DFT results

We ran r²SCAN molecular dynamics on the recoil ejection of W from the surface of O-modified W(110) (3.5 O nm⁻² added to the bare surface) (W given 12.17 eV along the outward surface normal, 10 W-W and 1 W-O bonds to the rest of the surface, Δz = 1.15 Å below the highest atom, 0.85 nm² cell, 0 K, single run) and found that its outward normal displacement of W at t = 155.31 fs is 3.52 Å, its outward normal displacement of W at t = 209.31 fs is 4.02 Å and its outward normal displacement of W at t = 275.31 fs is 4.52 Å.